{"formula": "WSi2", "sg": "I4/mmm, no. 139", "case": "vacancy-mediated gallium diffusion, Si-site species + V_Si pair, chemical-potential range cut off by elemental precipitation or spontaneous vacancies, stability against other compounds not imposed", "xc": "RPBE on r2SCAN geometries", "remark": "the same calculation in r2SCAN missed its lab check; may not be converged with the cell's size; diffusion in real samples may be far faster", "activation energy for diffusion including vacancy formation in the tungsten-rich limit [eV]": 2.12, "activation energy for diffusion including vacancy formation in the silicon-rich limit [eV]": 2.57}